compound & case & method & remark & ¹⁷O NMR quadrupolar coupling parameter C_Q [MHz] \\
\hline
amorphous InGaZnO4 (cooled at 3 K/ps) & O atom (bonded to 1 In and 2 Ga; 2.77 Å from the defect) at interstitial H (charge -1; as a hydroxyl; nearest metals Ga at 2.3 Å, Ga at 2.5 Å, In at 2.7 Å, In at 2.9 Å and Ga at 2.9 Å) & LAK on r2SCAN geometries & such values missed their lab check; a learned potential made the glass; it may ionize in a larger cell; metals trap two of the electrons, and in HSE06 such forms are almost never as stable as charge +1; includes a lasting rearrangement of the glass & 5.38 \\